DFT results

Compound & System & Method & Remark & Average length of the bonds undergoing the stretching vibration [Å] \\
\hline
SiO$_2$(101) (α-cristobalite, 4.9 single silanols/nm²) & band of the O-H stretch of weakly hydrogen-bonded OH bonded to Si (2 modes per cell) at the reacting site before the step O-HfCl3* + H2O → O-HfCl2(OH)* + HCl (earlier: HfCl4 binds at O-H and loses Cl as HCl), slab model with a cell area of 1.6 nm² & DFT (PBEsol) & - & 0.978 \\
bare Si(001) slab with the (2×1) reconstruction & band of the antisymmetric Si-Cl stretch of Cl bonded to Si (one mode per cell) at the reacting site after the step SiH2Cl2(g) → SiHCl2* + H* (at the two atoms of one dimer (bare Si and bare Si)), slab model with a cell area of 2.4 nm² & rev-vdW-DF2 & the product may have lower forms & 2.071 \\